First-principles data

With DFT-r2SCAN, we obtain for orthorhombic TaWPd$_6$ (Pmm2) a plasma frequency of 3.64 eV, a rms Fermi velocity of 3.77 ×10⁵ m/s, a resistivity times mean free path of 15.6 ×10⁻¹⁶ Ω m², a lowest plasma frequency of 2.67 eV, a highest plasma frequency of 4.85 eV and a resistivity times mean free path along best axis of 8.82 ×10⁻¹⁶ Ω m².

With DFT-r2SCAN, we obtain for rhombohedral CsRu$_2$O$_8$ (R$\bar{3}$m) a plasma frequency of 0.77 eV, a rms Fermi velocity of 0.80 ×10⁵ m/s, a resistivity times mean free path of 71.4 ×10⁻¹⁶ Ω m², a lowest plasma frequency of 0.74 eV, a highest plasma frequency of 0.82 eV and a resistivity times mean free path along best axis of 60.1 ×10⁻¹⁶ Ω m².

With DFT-r2SCAN, we obtain for cubic HfFeIrSn (F$\bar{4}$3m) a plasma frequency of 3.02 eV, a rms Fermi velocity of 4.12 ×10⁵ m/s and a resistivity times mean free path of 22.8 ×10⁻¹⁶ Ω m².

Calculations on orthorhombic Ca$_3$Pd$_3$Cu (Cmcm) with DFT-r2SCAN yield a plasma frequency of 3.71 eV, a rms Fermi velocity of 5.38 ×10⁵ m/s, a resistivity times mean free path of 20.1 ×10⁻¹⁶ Ω m², a lowest plasma frequency of 3.62 eV, a highest plasma frequency of 3.77 eV and a resistivity times mean free path along best axis of 19.1 ×10⁻¹⁶ Ω m².

With DFT-r2SCAN, we obtain for tetragonal Ti$_5$NbBi$_2$ (P$\bar{4}$m2) a plasma frequency of 2.28 eV, a rms Fermi velocity of 2.70 ×10⁵ m/s, a resistivity times mean free path of 27.4 ×10⁻¹⁶ Ω m², a lowest plasma frequency of 2.20 eV, a highest plasma frequency of 2.31 eV and a resistivity times mean free path along best axis of 27.3 ×10⁻¹⁶ Ω m².

With DFT-r2SCAN, we obtain for hexagonal TiNbB$_4$ (P6/mmm) a plasma frequency of 6.82 eV, a rms Fermi velocity of 8.23 ×10⁵ m/s, a resistivity times mean free path of 8.90 ×10⁻¹⁶ Ω m², a lowest plasma frequency of 6.76 eV, a highest plasma frequency of 6.84 eV and a resistivity times mean free path along best axis of 8.79 ×10⁻¹⁶ Ω m².

Calculations on tetragonal V$_3$MnRu$_2$ (P4/mmm) with DFT-r2SCAN yield a plasma frequency of 4.91 eV, a rms Fermi velocity of 3.79 ×10⁵ m/s, a resistivity times mean free path of 8.37 ×10⁻¹⁶ Ω m², a lowest plasma frequency of 4.10 eV, a highest plasma frequency of 5.27 eV and a resistivity times mean free path along best axis of 7.21 ×10⁻¹⁶ Ω m².

Calculations on monoclinic Zr$_2$ZnGa (P2$_1$/m) with DFT-r2SCAN yield a plasma frequency of 3.83 eV, a rms Fermi velocity of 3.71 ×10⁵ m/s, a resistivity times mean free path of 13.5 ×10⁻¹⁶ Ω m², a lowest plasma frequency of 3.04 eV, a highest plasma frequency of 4.43 eV and a resistivity times mean free path along best axis of 10.6 ×10⁻¹⁶ Ω m².

Calculations on orthorhombic AuSnSe (Pnma) with r²SCAN+rVV10 yield a plasma frequency of 3.50 eV, a rms Fermi velocity of 6.36 ×10⁵ m/s, a resistivity times mean free path of 28.7 ×10⁻¹⁶ Ω m², a lowest plasma frequency of 2.36 eV, a highest plasma frequency of 4.36 eV and a resistivity times mean free path along best axis of 19.5 ×10⁻¹⁶ Ω m².

Calculations on rhombohedral Sc$_4$P$_2$Se (R$\bar{3}$m) with DFT-r2SCAN yield a plasma frequency of 2.53 eV, a rms Fermi velocity of 3.36 ×10⁵ m/s, a resistivity times mean free path of 27.2 ×10⁻¹⁶ Ω m², a lowest plasma frequency of 1.66 eV, a highest plasma frequency of 2.87 eV and a resistivity times mean free path along best axis of 21.2 ×10⁻¹⁶ Ω m².

With DFT-r2SCAN, we obtain for Lu4CoB13 (P4/mnc) a plasma frequency of 2.63 eV, a rms Fermi velocity of 3.31 ×10⁵ m/s, a resistivity times mean free path of 25.8 ×10⁻¹⁶ Ω m², a lowest plasma frequency of 2.41 eV, a highest plasma frequency of 3.01 eV and a resistivity times mean free path along best axis of 21.1 ×10⁻¹⁶ Ω m².

Calculations on hexagonal Zr$_3$Ni$_2$RhAl$_3$ (P$\bar{6}$2m) with DFT-r2SCAN yield a plasma frequency of 3.35 eV, a rms Fermi velocity of 3.52 ×10⁵ m/s, a resistivity times mean free path of 15.9 ×10⁻¹⁶ Ω m², a lowest plasma frequency of 2.10 eV, a highest plasma frequency of 4.98 eV and a resistivity times mean free path along best axis of 7.29 ×10⁻¹⁶ Ω m².

Calculations on orthorhombic VRh$_2$Pt$_3$ (Fddd) with DFT-r2SCAN yield a plasma frequency of 3.92 eV, a rms Fermi velocity of 2.86 ×10⁵ m/s, a resistivity times mean free path of 10.5 ×10⁻¹⁶ Ω m², a lowest plasma frequency of 3.43 eV, a highest plasma frequency of 4.49 eV and a resistivity times mean free path along best axis of 8.82 ×10⁻¹⁶ Ω m².

Calculations on orthorhombic Ni$_3$RhGe$_2$ (Pmc2$_1$) with DFT-r2SCAN yield a plasma frequency of 2.74 eV, a rms Fermi velocity of 3.36 ×10⁵ m/s, a resistivity times mean free path of 23.7 ×10⁻¹⁶ Ω m², a lowest plasma frequency of 1.96 eV, a highest plasma frequency of 3.39 eV and a resistivity times mean free path along best axis of 16.3 ×10⁻¹⁶ Ω m².

Calculations on tetragonal Sc$_2$MnSnC (P4/mmm) with DFT-r2SCAN yield a plasma frequency of 1.75 eV, a rms Fermi velocity of 3.38 ×10⁵ m/s, a resistivity times mean free path of 60.1 ×10⁻¹⁶ Ω m², a lowest plasma frequency of 1.63 eV, a highest plasma frequency of 1.95 eV and a resistivity times mean free path along best axis of 49.7 ×10⁻¹⁶ Ω m².

Calculations on rhombohedral LaMgAg$_2$Au$_4$ (R$\bar{3}$m) with DFT-r2SCAN yield a plasma frequency of 5.09 eV, a rms Fermi velocity of 6.87 ×10⁵ m/s, a resistivity times mean free path of 15.0 ×10⁻¹⁶ Ω m², a lowest plasma frequency of 3.74 eV, a highest plasma frequency of 5.64 eV and a resistivity times mean free path along best axis of 12.9 ×10⁻¹⁶ Ω m².